Computed values

Q: What does harmonic transition-state theory on RPBE//rev-vdW-DF2 give for SiCl₄(ads) → SiCl₃(ads) + Cl(ads) on Me-amd-precovered (1.9 nm⁻²) Ni/Si-terminated NiSi(111) (1.54 nm² cell, Me-amd: N,N'-dimethylacetamidinate) (remark: the search may have missed a lower arrangement of the layer; the saddle is mainly another motion than the bond's breaking; may be too fast, as any rise to the separated fragments isn't counted; the reactant is unbound in this method, so this means little)?
A: The 200 °C forward rate constant, log10(k/s⁻¹) is 5.2, the 300 °C forward rate constant, log10(k/s⁻¹) is 6.5 and the 400 °C forward rate constant, log10(k/s⁻¹) is 7.4.

Q: What does r2SCAN + Kubo-Greenwood on PBEsol geometries give for randomly located aluminum vacancy defects (V_Al) in trigonal Al₃Cu₂ (space group P-3m1) (c = 6.0/100 per lattice site, or 10% relative to Al sites only, static ions, directional average) (remark: over 15% unsure, as the sampled cells differ)?
A: The ρ0 is 38.4 micro-ohm cm and the ρ_res/c (c = defect concentration) is 6.4 μΩ cm per % of sites.

Q: What does rev-vdW-DF2 give for the band of the N-H stretch of hydrogen-bonded NH2 bonded to Hf and Si (the higher in wavenumber of 2 such; one mode per cell) at the reacting site before the step N-HfCl2(NH2)* + NH3 → N-HfCl(NH2)2* + HCl (earlier: HfCl4 binds at N-H and loses Cl as HCl, then NH3 replaces the grafted group's Cl with NH2, releasing HCl) on β-Si₃N₄(0001) surface terminated with 6.0 NH₂ and 6.0 NH per nm² (cell area 1.5 nm²) (remark: not checked against measurements)?
A: The integrated IR absorption intensity per cell, polarised along the surface normal is 33 km/mol.

Task: estimate the r2SCAN on HSE06 geometries result for a F_O-Hf_Y pair in C-type O₃Y₂ (charge -2, spin 1, on the Y site with 6 O at a mean 2.28 Å, about C1 symmetry, nucleus: Y with 5 O at 2.26 to 2.34 Å and 1 F at 2.32 Å, 3.69 Å from the atom with the most spin).
Answer: Voronoi spin population of the atom 0.054 electrons

Task: estimate the HSE06 on r2SCAN geometries result for an O atom (neighbours Ga at 1.81 Å (which has 4 O), Zn at 1.95 Å (4 O), In at 2.06 Å (4 O); 2.77 Å from the defect) at an O vacancy with one H 3.1 Å away (charge 0; as H on metal; the missing O was bonded to 2 Ga and 1 Zn; the metals nearest to the vacant site are In at 1.9 Å, Zn at 2.2 Å, Ga at 2.7 Å, In at 3.0 Å and Ga at 3.1 Å) in a-InGaZnO (In:Ga:Zn = 1:1:2) (remark: not checked against measurements; a learned potential made the glass; it may ionize in a larger cell; this form is never the stable one in HSE06).
Answer: A_iso(¹⁷O) -70.4 MHz, smallest-magnitude principal value of the ¹⁷O hyperfine tensor -56.1 MHz, ¹⁷O hyperfine principal value (intermediate in magnitude) -56.4 MHz and ¹⁷O hyperfine principal value (largest in magnitude) -98.8 MHz

Q: What does PBE0-D3(BJ)/SMD//B3LYP-D4 with 12 explicit outer waters give for C₆H₈N₃O₂⁻ binding to [Fe(H₂O)₆]³⁺ in water to give [Fe(C₆H₉N₃O₂)(OH)(H₂O)₃]²⁺ with release of 2 H₂O (ligand, in any protonation state: L-histidinate) (remark: the same calculation in ωB97M-V/SMD missed its lab check; the method's mean absolute error on like measurements is 3.3 log units)?
A: The log K for binding at 25 °C is 13.0.

Task: estimate the r2SCAN+rVV10 result for the band of the O-H stretch of hydrogen-bonded OH bonded to Ga and In (one mode per cell) at the reacting site after the step O-H* + HfCl4 → O-HfCl3* + HCl on amorphous InGaZnO4 with 6.9 OH per nm² (1.2 nm² cell) (remark: one small patch, and a learned potential made the glass; the product may have lower forms).
Answer: average length of the bonds undergoing the stretching vibration 0.989 Å, Cartesian IFC between the bonded atoms in the bond direction 37.4 eV/Å² and H···O hydrogen bond distance 1.74 Å

Q: What does HSE06 at r2SCAN's lattice give for B on Si's site next to interstitial O in zinc-blende SiGe (space group F-43m) (an ordered alloy, charge -1, C1 but nearly Cs symmetry) (remark: the structure may be metastable in r2SCAN)?
A: The d(O–Si) at the defect (64-atom host supercell, 1 k-point) is 1.597 Å and the average distance between the defect B and its 4 neighbouring Ge atoms in a supercell of 64 lattice sites sampled at a single k-point is 2.133 Å.

Q: What does rev-vdW-DF2 give for the reaction AlH₃Br* + ZrBr₃* → ZrHBr₃* + AlH₂Br* on Al-terminated D023-ZrAl₃(110) (remark: this method missed its lab check)?
A: The activation energy relative to the separately adsorbed reactants is 0.15 eV.

Q: What does optB86b-vdW on r2SCAN geometries give for vacancy-mediated migration of Fe in tetragonal Al₃Nb (space group I4/mmm) (substitutional on the Al site, paired with an Al vacancy, chemical potentials limited by the elemental phases or spontaneous vacancy formation, competing compounds neglected) (remark: the same calculation in r2SCAN missed its lab check; diffusion in real samples may be far faster)?
A: The Ea for diffusion, equilibrium cv, Nb-rich is 2.71 eV and the Ea for diffusion, equilibrium cv, Al-rich is 3.27 eV.

Q: What does HISS give for a V_O–N complex near the m-HfO₂(001)/a-SiO₂ interface (within monoclinic HfO₂, 0.5 Å away from interface no. 2) (remark: one site in one model; shallow levels aren't counted)?
A: The stable charge q for EF at the VBM of monoclinic HfO₂ is 2 e and the most stable charge state with the Fermi level at the conduction-band minimum of monoclinic HfO₂ is -1 e.

Task: estimate the ωB97M-V without VV10//ωB97X-D3(BJ) result for gaseous Se(NEt2)(OH) (name: (diethylamido)(hydroxo)selenium).
Answer: net dipole moment 1.97 D

Q: What does r²SCAN give for Tiᵢ diffusion in hexagonal N₆Ta₅ (space group P6₃/mcm)?
A: The QTAIM (Bader) net atomic charge of Ti at the saddle point is 1.69 e, the Ti magnetic moment at the saddle point is 0.73 Bohr magnetons, the transition-state relaxation volume is 12.8 Å3 and the shortest Ti–N separation in the transition-state geometry is 1.89 Å.

Q: What does DD-r2SCAN give for Ga on Hf's site next to a vacancy of O in HfZrO4 (space group Pc) (on the O site with 2 Hf + 1 Zr neighbours at a mean 2.11 Å, net spin 1 μB at charge +2 and 0 μB at charge +1) (remark: the host also self-traps holes; such values missed their lab check)?
A: The vertical photoionization energy for hole emission from charge state +2 is 2.44 eV.

Task: estimate the LAK with a full core hole on r2SCAN geometries result for an O atom (neighbours Zn at 1.95 Å (which has 4 O), Zn at 1.96 Å (4 O), In at 2.09 Å (5 O), Zn at 2.14 Å (4 O)) in amorphous ternary oxide containing indium and zinc in a mole ratio of 1 to 2 (undefected host, quenched structure no. 7, broadening width 1 eV, energies corrected to reproduce the experimental peak in ZnO) (remark: not checked against measurements; a learned potential made the glass).
Answer: O K-edge absorption cross section at the 1st of 3 peaks 0.90 Mb, O K-edge absorption cross section at the 2nd of 3 peaks 0.86 Mb and σ_peak (O K-edge XAS, peak 3 of 3) 0.86 Mb

Q: What does HSE06-D3//r2SCAN+rVV10 give for CHF₃ on hydroxylated monoclinic HfO₂(001) with 7.6 bridging OH per nm² (molecularly adsorbed at 0.95 per nm²) (remark: not checked against measurements)?
A: The adsorption energy (negative if bound) is -0.37 eV.